{"compound": "Sr2InGaO5 (strontium indium gallium oxide)", "space_group": "Cmc2_1", "system": "at a temperature of 600 K", "method": "r2SCAN meta-GGA", "phonon thermal conductivity (κph) [W/(m·K)]": 2.5, "lattice thermal conductivity without isotope scattering [W/(m·K)]": 2.5, "lattice thermal conductivity at a grain size of 100 nm [W/(m·K)]": 2.1, "lattice component of thermal diffusivity [mm²/s]": 0.86, "constant-volume heat capacity [MJ/(m³ K)]": 2.88, "anharmonic linewidth/frequency (heat-capacity-weighted, %)": 4.7}
{"compound": "Mg3ZnV8O16", "space_group": "C2", "system": "at 600 K", "method": "r2SCAN+U", "phonon thermal conductivity (κph) [W/(m·K)]": 11, "lattice thermal conductivity without isotope scattering [W/(m·K)]": 11, "lattice thermal conductivity at a grain size of 100 nm [W/(m·K)]": 6.3, "lattice component of thermal diffusivity [mm²/s]": 3.1, "constant-volume heat capacity [MJ/(m³ K)]": 3.57, "anharmonic linewidth/frequency (heat-capacity-weighted, %)": 1.9}
{"compound": "ordered In0.25Ga0.75Se", "space_group": "P6_3mc", "system": "at a temperature of 600 K", "method": "r2SCAN+rVV10", "κph ∥ a [W/(m·K)]": 7.4, "b-axis lattice thermal conductivity [W/(m·K)]": 7.4, "lattice thermal conductivity along the c axis [W/(m·K)]": 0.36}
{"compound": "Y3In3HfSe8 (yttrium indium hafnium selenide)", "space_group": "R-3m", "system": "at a temperature of 300 K", "method": "r2SCAN+rVV10", "κph ∥ a [W/(m·K)]": 0.94, "b-axis lattice thermal conductivity [W/(m·K)]": 0.94, "lattice thermal conductivity along the c axis [W/(m·K)]": 0.48}
{"compound": "BiInO4 (bismuth indium oxide)", "space_group": "P2/c", "system": "at a temperature of 300 K", "method": "r2SCAN meta-GGA", "κph ∥ a [W/(m·K)]": 12, "b-axis lattice thermal conductivity [W/(m·K)]": 9.2, "lattice thermal conductivity along the c axis [W/(m·K)]": 13}
{"compound": "KScSeS", "space_group": "R3m", "system": "at a temperature of 300 K", "method": "r2SCAN meta-GGA", "κph ∥ a [W/(m·K)]": 5.3, "b-axis lattice thermal conductivity [W/(m·K)]": 5.3, "lattice thermal conductivity along the c axis [W/(m·K)]": 2.8}
{"compound": "Li4GeO4", "space_group": "Cmcm", "system": "at 600 K", "method": "r2SCAN meta-GGA", "κph ∥ a [W/(m·K)]": 4.8, "b-axis lattice thermal conductivity [W/(m·K)]": 4.3, "lattice thermal conductivity along the c axis [W/(m·K)]": 5.8}
{"compound": "BaCa2Y6O12 (barium calcium yttrium oxide)", "space_group": "P-6", "system": "at a temperature of 600 K", "method": "r2SCAN meta-GGA", "phonon thermal conductivity (κph) [W/(m·K)]": 2.0, "lattice thermal conductivity without isotope scattering [W/(m·K)]": 2.0, "lattice thermal conductivity at a grain size of 100 nm [W/(m·K)]": 1.8, "lattice component of thermal diffusivity [mm²/s]": 0.74, "constant-volume heat capacity [MJ/(m³ K)]": 2.72, "anharmonic linewidth/frequency (heat-capacity-weighted, %)": 6.9}
{"compound": "NaBeAs", "space_group": "P63/mmc", "system": "at 300 K", "method": "r2SCAN meta-GGA", "κph ∥ a [W/(m·K)]": 14, "b-axis lattice thermal conductivity [W/(m·K)]": 14, "lattice thermal conductivity along the c axis [W/(m·K)]": 3.0}
{"compound": "SnGeSi2", "space_group": "I-42d", "system": "at 300 K", "method": "r2SCAN meta-GGA", "phonon thermal conductivity (κph) [W/(m·K)]": 55, "lattice thermal conductivity without isotope scattering [W/(m·K)]": 71, "lattice thermal conductivity at a grain size of 100 nm [W/(m·K)]": 13, "lattice component of thermal diffusivity [mm²/s]": 36, "constant-volume heat capacity [MJ/(m³ K)]": 1.51, "anharmonic linewidth/frequency (heat-capacity-weighted, %)": 0.19}
{"compound": "RbBiS2", "space_group": "R-3m", "system": "at 300 K", "method": "r2SCAN+rVV10", "phonon thermal conductivity (κph) [W/(m·K)]": 1.7, "lattice thermal conductivity without isotope scattering [W/(m·K)]": 1.7, "lattice thermal conductivity at a grain size of 100 nm [W/(m·K)]": 1.3, "lattice component of thermal diffusivity [mm²/s]": 1.2, "constant-volume heat capacity [MJ/(m³ K)]": 1.40, "anharmonic linewidth/frequency (heat-capacity-weighted, %)": 7.6}
{"compound": "Cd3BeS4 (cadmium beryllium sulfide)", "space_group": "P-43m", "system": "at a temperature of 600 K", "method": "r2SCAN meta-GGA", "phonon thermal conductivity (κph) [W/(m·K)]": 3.3, "lattice thermal conductivity without isotope scattering [W/(m·K)]": 3.4, "lattice thermal conductivity at a grain size of 100 nm [W/(m·K)]": 2.0, "lattice component of thermal diffusivity [mm²/s]": 1.8, "constant-volume heat capacity [MJ/(m³ K)]": 1.81, "anharmonic linewidth/frequency (heat-capacity-weighted, %)": 3.5}
{"compound": "Na2Dy2B2TeO10", "space_group": "P21/c", "system": "at 300 K", "method": "r2SCAN meta-GGA", "κph ∥ a [W/(m·K)]": 2.5, "b-axis lattice thermal conductivity [W/(m·K)]": 3.5, "lattice thermal conductivity along the c axis [W/(m·K)]": 3.9}
{"compound": "In2CrF6", "space_group": "P-1", "system": "at 300 K", "method": "r2SCAN+U", "κph ∥ a [W/(m·K)]": 1.5, "b-axis lattice thermal conductivity [W/(m·K)]": 1.4, "lattice thermal conductivity along the c axis [W/(m·K)]": 1.8}
{"compound": "K2PaSe3", "space_group": "C2/m", "system": "at 300 K", "method": "r2SCAN+rVV10", "κph ∥ a [W/(m·K)]": 2.4, "b-axis lattice thermal conductivity [W/(m·K)]": 2.0, "lattice thermal conductivity along the c axis [W/(m·K)]": 1.4}
{"compound": "CsGdZnSe3 (cesium gadolinium zinc selenide)", "space_group": "Cmcm", "system": "at a temperature of 600 K", "method": "r2SCAN+rVV10", "phonon thermal conductivity (κph) [W/(m·K)]": 0.73, "lattice thermal conductivity without isotope scattering [W/(m·K)]": 0.73, "lattice thermal conductivity at a grain size of 100 nm [W/(m·K)]": 0.64, "lattice component of thermal diffusivity [mm²/s]": 0.53, "constant-volume heat capacity [MJ/(m³ K)]": 1.37, "anharmonic linewidth/frequency (heat-capacity-weighted, %)": 4.8}